Simulation summary

yttrium ruthenium silicide (Y2Ru3Si5) [P4/mnc] | r2SCAN | electric field gradient (EFG) V_zz at yttrium nuclei 4.87 ×10²¹ V/m² | quadrupole asymmetry parameter for yttrium 0.38
intermetallic Sc2Au8Zn [Immm] | r2SCAN | electric field gradient (EFG) V_zz at scandium nuclei -1.85 ×10²¹ V/m² | quadrupole asymmetry parameter for scandium 0.50 | abs(C_Q) for Sc 9.84 MHz | highest ν_NQR(Sc) 2.05 MHz | electric field gradient (EFG) V_zz at zinc nuclei 5.98 ×10²¹ V/m² | quadrupole asymmetry parameter for zinc 0.26
iron cobalt phosphide (FeCoP) [P4/nmm] | r2SCAN | electric field gradient (EFG) V_zz at phosphorus nuclei -3.13 ×10²¹ V/m² | quadrupole asymmetry parameter for phosphorus 0.00
Sc4GaO [Cmcm] | r2SCAN | electric field gradient (EFG) V_zz at gallium nuclei 3.85 ×10²¹ V/m² | quadrupole asymmetry parameter for gallium 0.52 | abs(C_Q) for Ga 15.9 MHz | highest ν_NQR(Ga) 8.30 MHz | electric field gradient (EFG) V_zz at oxygen nuclei 1.31 ×10²¹ V/m² | quadrupole asymmetry parameter for oxygen 0.42
intermetallic Au2Sn [I4/mmm] | r2SCAN | electric field gradient (EFG) V_zz at tin nuclei -20.3 ×10²¹ V/m² | quadrupole asymmetry parameter for tin 0.00
AgAlSeS [Cc] | r2SCAN | electric field gradient (EFG) V_zz at silver nuclei 5.43 ×10²¹ V/m² | quadrupole asymmetry parameter for silver 0.13 | electric field gradient (EFG) V_zz at aluminum nuclei -0.29 ×10²¹ V/m² | quadrupole asymmetry parameter for aluminum 0.70 | abs(C_Q) for Al 1.04 MHz | highest ν_NQR(Al) 0.288 MHz
intermetallic SrPdCu [Imma] | r2SCAN | electric field gradient (EFG) V_zz at strontium nuclei -0.37 ×10²¹ V/m² | quadrupole asymmetry parameter for strontium 0.27 | abs(C_Q) for Sr 2.72 MHz | highest ν_NQR(Sr) 0.450 MHz | electric field gradient (EFG) V_zz at palladium nuclei -12.5 ×10²¹ V/m² | quadrupole asymmetry parameter for palladium 0.28
intermetallic MnFe2Ru [I4/mmm] | r2SCAN | electric field gradient (EFG) V_zz at manganese nuclei 2.25 ×10²¹ V/m² | quadrupole asymmetry parameter for manganese 0.00 | abs(C_Q) for Mn 18.0 MHz | highest ν_NQR(Mn) 5.40 MHz | electric field gradient (EFG) V_zz at iron nuclei 2.32 ×10²¹ V/m² | quadrupole asymmetry parameter for iron 0.00
CaTaO2N [P21/c] | r2SCAN | electric field gradient (EFG) V_zz at calcium nuclei 1.59 ×10²¹ V/m² | quadrupole asymmetry parameter for calcium 0.88 | abs(C_Q) for Ca 1.57 MHz | highest ν_NQR(Ca) 0.308 MHz | electric field gradient (EFG) V_zz at nitrogen nuclei -3.20 ×10²¹ V/m² | quadrupole asymmetry parameter for nitrogen 0.41
Mg2SeS [P-4m2] | r2SCAN | electric field gradient (EFG) V_zz at sulfur nuclei -1.26 ×10²¹ V/m² | quadrupole asymmetry parameter for sulfur 0.00 | abs(C_Q) for S 2.11 MHz | highest ν_NQR(S) 1.06 MHz
Sr3SnS4 [Pmmm] | r2SCAN+rVV10 | electric field gradient (EFG) V_zz at tin nuclei -2.29 ×10²¹ V/m² | quadrupole asymmetry parameter for tin 0.13
Ba2La2Ge4O13 [C2/c] | r2SCAN | electric field gradient (EFG) V_zz at barium nuclei 9.04 ×10²¹ V/m² | quadrupole asymmetry parameter for barium 0.96 | abs(C_Q) for Ba 51.6 MHz | highest ν_NQR(Ba) 29.5 MHz | electric field gradient (EFG) V_zz at lanthanum nuclei -6.13 ×10²¹ V/m² | quadrupole asymmetry parameter for lanthanum 0.92